DFT results

Within DD-RSH-CAM, as a correction to r2SCAN+rVV10, an orthorhombic MgRb2O2(010) slab in Ibam (remark: about 0.9 eV less on a face of like energy) is found to have a depth of the valence band maximum below the vacuum level from DD-RSH-CAM of 4.24 eV and an E_vac − E_CBM (DD-RSH-CAM) of -1.85 eV.

Within r2SCAN meta-GGA, Mn6AlGe in C2/m is found to have a bulk modulus of 76 GPa.

Within r2SCAN meta-GGA, a cubic Ir7Lu(111) slab in Fm-3m is found to have an E_ads of H2O (r2SCAN) of -1.02 eV, an E_ads of NH3 (r2SCAN) of -1.21 eV and a r²SCAN relative adsorption energy ΔΔE_ads(H2O − NH3) of 0.188 eV.

The (010) surface of CuHgInTe3 in Cm was studied in HSE06, as a correction to r2SCAN+rVV10, where its HSE06 ionization potential of the most stable surface equals 4.99 eV and its EA (HSE06) equals 4.29 eV.

Within r2SCAN+rVV10, tetragonal InLa2Si2 in P4/mbm is found to have an average volume per atom of 25.2 Å^3/atom.

tetragonal Co2HoSi2 in I4/mmm was studied in r2SCAN meta-GGA (remark: 4f moments left out), where its net spin moment equals 0.00 μB per atom.

orthorhombic GaSr4Sb in Pnma was studied in r2SCAN+rVV10, where its lowest energy change on exchanging the positions of two dissimilar atoms equals 0.57 eV.

Within r2SCAN meta-GGA, an interstitial Si atom in tetragonal MoGa2O6 in P42/mnm is found to have an interstitial silicon binding energy of 4.72 eV, a volume change on inserting one Si atom of 19.1 Å³ and a change in the cell's net magnetic moment due to a single silicon interstitial of 4 μ_B.

Within r2SCAN+rVV10, orthorhombic Cd2MgSe2S in Imm2 is found to have a shear modulus G of 16 GPa and an elastic modulus (E) of 44 GPa.

Within r2SCAN meta-GGA, monoclinic TiCd31O16Te16 in C2 is found to have an average volume per atom of 23.8 Å^3/atom.

a clinopyroxene LiGe2VO6(110) slab was studied in r2SCAN+U, where its adsorption energy for H2O bound to a cationic metal or metalloid centre equals -1.10 eV, its adsorption energy for NH3 bound to a cationic metal or metalloid centre equals -1.22 eV and its H2O adsorption energy minus NH3 adsorption energy on a metal/metalloid cation equals 0.12 eV.

Within r2SCAN meta-GGA, rhombohedral ordered LiTa0.125Nb0.875O3 in R3 is found to have a ρ_calc of 4.73 g/cc, an energy relative to competing phases of 34 meV/atom and a cohesive energy of the solid of 6.13 eV per atom.

triclinic MoTa8Zn7O28 in P1 was studied in r2SCAN meta-GGA, where its ρ_calc equals 7.36 g/cc, its energy relative to competing phases equals 63 meV/atom and its cohesive energy of the solid equals 6.14 eV per atom.

a hexagonal In2CaP2(0001) slab in P63/mmc was studied in r2SCAN meta-GGA (remark: on (0001), next to In), where its r2SCAN activation energy for CH4 dissociation from the gas phase equals 1.32 eV, its energy barrier for CH4 dissociation from the molecularly adsorbed state (r²SCAN) equals 1.45 eV, its ETS for CH4 dissociation in r2SCAN equals 1.32 eV and its E_ads(dissociated CH4, adjacent fragments, r2SCAN) equals -0.44 eV.

chalcopyrite ZnGeAs2 in I-42d was studied in r2SCAN+rVV10, where its shear modulus G equals 44 GPa and its elastic modulus (E) equals 110 GPa.

a monoclinic Ba7CrO16(100) slab in Cm was studied in r2SCAN meta-GGA (remark: perhaps lowered by a distortion), where its surface energy equals 0.19 J m-2.

Within r2SCAN meta-GGA, rhombohedral MoBi6O12 in R-3 is found to have a computed band gap of 2.01 eV.

orthorhombic AlCdCuS3 in C2221 (carriers: holes) was studied in HSE06 hybrid DFT, where its minimum effective mass of holes over all directions at the HSE06 level equals 1.84 m0, its mh* in the heaviest direction (HSE06) equals 2.15 m0, its assured hole density-of-states effective mass (HSE06) equals 2.76 m0, its hole Fermi surface complexity factor (HSE06) equals 3.3, its assured HSE06 complexity factor for holes equals 1.8 and its HSE06 minimum direct VB1–VB2 splitting near the VBM equals 0.03 eV.

trigonal CuSi35C36 in P3m1 was studied in r2SCAN meta-GGA, where its average volume per atom equals 10.4 Å^3/atom.

tetragonal Cu3Zr4 in I4/mmm was studied in r2SCAN meta-GGA, where its energy relative to competing phases equals 37 meV/atom, its cohesive energy of the solid equals 5.02 eV per atom and its density of states at the Fermi level equals 0.67 per eV per atom.

Within the study of doping limits (r2SCAN+rVV10, against HSE06's band edges), HgZn2Te3 in Cc is found to have an n-type doping limit below the conduction band minimum of 0.32 eV and a p-type pinning level E_pin − E_VBM of -0.45 eV.

rock-salt calcium sulphide in Fm-3m was studied in r2SCAN meta-GGA, where its ΔEf equals -2.46 eV per atom. Experiment gives CaS (Fm-3m) a formation enthalpy of -115 kcal/mol, or -2.49 eV/atom (298 K).

Within r2SCAN meta-GGA, monoclinic strontium yttrium niobate in P21/c is found to have a net spin moment of 0.00 μB per atom.

a monoclinic Pb3GeO5(101) slab in P21 was studied in r2SCAN+rVV10, where its surface energy equals 0.48 J m-2.